With r²SCAN, we obtain for wurtz-stannite Cu2CdSiSe4 an E_nonpolar − E_polar of 240 meV atom⁻¹. With r²SCAN, we obtain for wurtz-stannite Cu2MgSiSe4 an E_nonpolar − E_polar of 226 meV atom⁻¹. Calculations on GeRuS (space group Pmn21) with r²SCAN yield an E_nonpolar − E_polar of 408 meV atom⁻¹. With r²SCAN, we obtain for ScWN3 (space group R3c, No. 161) an E_nonpolar − E_polar of 128 meV atom⁻¹. With r²SCAN, we obtain for RbBrO3 (space group R3m, No. 160) an E_nonpolar − E_polar of 618 meV atom⁻¹. With r2SCAN+U, we obtain for Zn2Ni3O8 (space group P6_3mc, No. 186) an E_nonpolar − E_polar of 504 meV atom⁻¹. Calculations on InVO2(SeO3)2 (space group Pm) with r²SCAN yield an E_nonpolar − E_polar of 103 meV atom⁻¹. With r2SCAN+rVV10, we obtain for Sr2ScInTe5 (space group Cmc2_1, No. 36) an E_nonpolar − E_polar of 132 meV atom⁻¹. With r2SCAN+rVV10, we obtain for Ba2MgSnS5 (space group Cmc2_1, No. 36) an E_nonpolar − E_polar of 103 meV atom⁻¹. With r²SCAN, we obtain for Cu2MgSnSe4 (space group Pmn21) an E_nonpolar − E_polar of 157 meV atom⁻¹.